According to r²SCAN+rVV10, MoCl5 adsorbed on a full inhibitor layer of benzoic acid (bound by PhCOOH + OH* → C7H5O2* + H2O; 3.4 per nm²) on a-SiO2 with a surface OH coverage of 4.1 per nm² (1.45 nm² periodic slab model) (remark: one patch of a glass that a learned potential made; the slab has a lower form) has a d(Mo_mol···C_inh), shortest of 3.22 Å, a Mo height of the precursor above the pristine layer's top heavy atom of 0.3 Å and a net Bader charge of the adsorbed molecule of -0.15 e.